Q: What does HSE06 hybrid DFT give for In<sub>2</sub>GeSe<sub>4</sub> (I222)?
A: The theoretical least direct gap is 1.90 eV and the theoretical band gap with spin-orbit coupling is 1.50 eV.

Task: estimate the r2SCAN meta-GGA result for Ho2NiIn (P4/mmm).
Answer: bulk modulus 76 GPa

Q: What does r²SCANh give for GaGeSe (R-3m)?
A: The theoretical band gap is 1.24 eV.

Q: What does r2SCAN meta-GGA give for the lithium copper phosphide Li<sub>5</sub>Cu<sub>4</sub>P<sub>6</sub> (Immm)?
A: The net magnetic moment is 0.00 μB/atom.

Task: estimate the r2SCAN meta-GGA result for ZnGa (Cmcm).
Answer: bulk modulus 74 GPa

Q: What does r2SCAN meta-GGA give for RbSnO(AsO4) (Pna21)?
A: The formation energy is -1.78 eV/atom.

Task: estimate the r2SCAN meta-GGA result for ZnZr8N4 (I4/m).
Answer: net magnetic moment 0.00 μB/atom

Q: What does HSE06 hybrid DFT give for AcH<sub>2</sub>I (P-3m1)?
A: The theoretical band gap is 3.51 eV.